When TaF5 adsorbed at the bare (100) facet of TiN (molecular adsorption, coverage 0.86 nm⁻²) is calculated with r2SCAN+rVV10, the shortest interfacial F-Ti bond, adsorbate F to substrate Ti is 2.17 angstrom, the shortest interfacial Ta-N bond, adsorbate Ta to substrate N is 2.03 angstrom and the largest Ta-F bond length change upon adsorption is 0.131 angstrom.

We ran r2SCAN+rVV10 on BF3 adsorbed on bare C54-TiSi2(001) (coverage 0.64 per nm², intact) (remark: the thin slab distorts; the surface is metastable, as it has a lower form) and found that its shortest interfacial F-Ti bond, adsorbate F to substrate Ti is 2.19 angstrom, its shortest interfacial B-Si bond, adsorbate B to substrate Si is 2.06 angstrom and its largest B-F bond length change upon adsorption is 0.179 angstrom.

We ran rev-vdW-DF2 on hexafluorobutadiene adsorbed on bare Ti(0001) (molecular adsorption, coverage 0.84 nm⁻²) (remark: the program warned about an electronic state; at best metastable, as a reacted form is lower in r2SCAN+rVV10) and found that its shortest interfacial F-Ti bond, adsorbate F to substrate Ti is 2.23 angstrom.

We ran r2SCAN+rVV10 on TaF5 adsorbed on hydroxylated anatase TiO2(001) with 4.7 × 10¹⁴ terminal OH per cm² (molecular adsorption, coverage 0.78 nm⁻²) (remark: partly dissociated, with a bond stretched by over 18%; the real surface's reconstruction is left out; a bond of the surface opens) and found that its shortest interfacial F-Ti bond, adsorbate F to substrate Ti is 2.07 angstrom, its shortest interfacial Ta-O bond, adsorbate Ta to substrate O is 1.82 angstrom, its length of the shortest O-H···F H-bond, measured from the surface H atom to the acceptor is 2.13 angstrom and its largest Ta-F bond length change upon adsorption is 0.339 angstrom.